Compound	Space group	Functional	Layer strain when freed [%]	Layer spacing in the crystal [Å]	Shortest contact between layers [Å]
tetragonal Ba2Rh2GeSi	P4mm	r2SCAN+rVV10	0.0	9.77	4.97
rhombohedral SrZn	R-3m	r2SCAN+rVV10	0.3	7.80	4.53
tetragonal Zr2GeAsTe2	P-4m2	r2SCAN+rVV10	-0.3	9.93	4.08
Pd5AlI2	I4/mmm	r2SCAN+rVV10	0.0	9.93	3.94
trigonal dibarium nitride	P-3m1	r2SCAN+rVV10	-1.1	7.59	5.14
rhombohedral In3Te4	R-3m	r2SCAN+rVV10	-0.3	13.67	4.03
rhombohedral NaSn2As2	R-3m	r2SCAN+rVV10	1.4	9.14	3.35
ZrP2O6F2	P-3m1	r2SCAN+rVV10	-0.3	5.69	3.07
trigonal Mg2Ga2Se3S2	P-3m1	r2SCAN+rVV10	0.0	15.67	3.97
RhTe2	P-3m1	r2SCAN+rVV10	-4.9	5.41	3.49
hexagonal Po2Se	P6_3mc	r2SCAN+rVV10	-0.6	6.34	3.65
tetragonal TiGeTe	P4/nmm	r2SCAN+rVV10	-0.5	9.43	3.88